Within PBEsol on HSE06 geometries, the C(Al)-Zn(Al) associate in alpha-aluminium oxide (space group R-3c) (charge +3, spin 3/2, about C3 symmetry, nucleus: Al with 6 O at 1.81 to 2.03 Å, 1.93 Å from the atom with the most spin, mean of 3 alike) (remark: a state with opposed spins is lower; the ground state is unsure; the isotropic part lacks core polarization) is found to have an a_iso(²⁷Al) of -6.17 MHz and a ²⁷Al anisotropic hyperfine constant b (A∥ = a + 2b) of 0.23 MHz.
Within r2SCAN on HSE06 geometries, the Sc(Al)-V(N) associate in wurtzite aluminum nitride (space group P63mc) (charge 0, spin 1/2, about Cs symmetry, nucleus: Al with 3 N at 1.88 to 1.90 Å, 2.93 Å from the atom with the most spin) (remark: the isotropic part lacks core polarization) is found to have an a_iso(²⁷Al) of -43.2 MHz and a ²⁷Al anisotropic hyperfine constant b (A∥ = a + 2b) of -2.85 MHz.